crystal  space group  case  functional  remark  result  experiment
ZrNbC$_2$  R$\bar{3}$m, rhombohedral  Vac$_{\mathrm{Zr}}^{×}$ defect, 28-site supercell  LAK  -  density of states N(E) averaged over approximately E$_F$ ± 0.4 eV 0.217 states/eV per atom  -
GeSiN$_2$O (010) surface  Cm, monoclinic  7.5-Å-thick slab  PBE+D3  -  calculated lowest direct bandgap 1.587 eV  -
Hf$_2$GeN$_4$  Imma, orthorhombic  -  PET-OMat-S+D3(BJ) (machine-learned potential)  -  θ$_D$ from elastic constants 459.0 K  -
Cd$_2$SbTaAs$_4$  Pmm2, orthorhombic  -  DFT (PBEsol)  -  length of lattice vector a 4.200 angstrom; unit-cell edge length b 8.869 angstrom; lattice parameter c 5.952 angstrom  -
AgBiMo$_2$O$_8$  I$\bar{4}$, tetragonal  -  PBEsol+U  doubtful  harmonic mean of the directional hole effective masses 7.180 m0  -
PdNi2  Immm  (010) surface, 7.0 Å film  DFT (PBEsol)  -  surface energy γ 2.3 J/m²  -
In$_3$P$_2$As  Cm, monoclinic  -  GFN1-xTB (tight binding)  -  incompressibility 63 GPa  -
HfNbV$_2$O$_8$  Pmmm, orthorhombic  -  DFT (PBEsol)  -  volumetric mass density 6.351 g/cc; average nearest-neighbor distance 1.964 angstrom; length of lattice vector a 3.038 angstrom; unit-cell edge length b 6.554 angstrom; lattice parameter c 6.583 angstrom; mean bond length at the V site for 6-fold coordination 1.960 angstrom  -
Ir$_2$SbAsS$_2$ (001) surface  P2$_1$, monoclinic  5.9-Å-thick slab  DFT (PBE)  -  VBM depth below vacuum 4.9 eV  -
ZrSn$_2$S$_3$Se$_3$  Cm, monoclinic  -  GLLB-SC  -  electron effective mass 0.79 m0  -
ScAgP$_2$S$_6$  P$\bar{3}$1c, trigonal  Ca$_{\mathrm{Sc}}$ defect, 1 in every 4 substituted  DFT (PBEsol)  doubtful: it includes the strain energy of another functional's geometry  substitution energy E$_{sub}$ 1.3 eV  -
Ga$_2$AlAs$_2$Sb  Imm2, orthorhombic  -  DFT (PBEsol)  -  cell volume per atom 25 Å³/atom  -
Zn$_2$HfSnO$_6$  R3, rhombohedral  Ag$_{\mathrm{Zn}}$ defect (site 1 of 2), 25% Ag substitution  DFT (PBEsol)  -  total magnetic moment per cell 1 Bohr magnetons; largest atomic spin magnetic moment 0.360 Bohr magnetons  -
ScInO$_3$  R3c, rhombohedral  -  SevenNet-l3i5 (machine-learned potential)  -  min. optical phonon freq. at Γ (imag. as negative) 134.0 cm-1  -
Ni3Al4  C2/m  (110) surface, 10.9 Å film  DFT (PBE)  -  density of states N(E) averaged over approximately E$_F$ ± 0.2 eV 0.527 states/eV per atom  -
CoNiSi$_4$  R$\bar{3}$m, rhombohedral  Ga$_{\mathrm{Co}}$ defect, 1 in every 4 substituted  DFT (PBEsol)  -  density of states N(E) averaged over approximately E$_F$ ± 0.4 eV 0.275 states/eV per atom  -
rutile manganese(II) fluoride  -  -  r2SCAN meta-GGA  -  length of lattice vector a 4.867 angstrom; lattice parameter c 3.294 angstrom  a = 4.88 Å (rutile, X-ray diffraction)
2H-silicon (10$\bar{1}$0) surface  -  slab thickness 9.9 Å, H-passivated  PW91  -  VBM depth below vacuum 4.6 eV  -
YScN$_2$  Cm, monoclinic  Sc$_{\mathrm{Y}}^{×}$ defect (site 3 of 3), 36-site supercell  RPBE  -  calculated energy separation between the highest filled and lowest empty states 0.109 eV  -
Al$_2$O$_3$ (alumina)  R$\bar{3}$, rhombohedral  Vac$_{\mathrm{Al}}^{×}$ defect (site 1 of 3), 40-site supercell  SCAN  -  total magnetic moment per cell 3 Bohr magnetons; largest atomic spin magnetic moment 0.323 Bohr magnetons  -
GeSi2O6  C2  neutral O vacancy (site 3 of 3), 36-atom cell, from the pure elements  DFT (PBEsol)  -  ΔE$_f$ 5.4 eV  -
ScGe$_2$SbS$_5$  P3m1, trigonal  sheet, 1 monolayer  rVV10  doubtful  VBM depth below vacuum 6.7 eV  -
GaAlAs2  Pmn21  (100) surface, 8.0 Å film  r2SCAN meta-GGA  -  VBM depth below vacuum 5.4 eV  -
InAlAsSb (11$\bar{2}$0) surface  P3m1, trigonal  10.8-Å-thick slab  r2SCAN meta-GGA  -  VBM depth below vacuum 5.2 eV  -